FO2Ta (space group P4_2/mmc), (001) in-plane biaxial strain of +3%, no out-of-plane cell relaxation
functional: PET-OMat-S (machine-learned potential)
E_strained − E_unstrained: 36.72 meV atom⁻¹
average in-plane stress (tensile positive): 11.81 GPa